PET-OMat-S (machine-learned potential) predicts that Rb3TlCl4 [I4/mmm] has a formation energy of -1.86 eV/atom.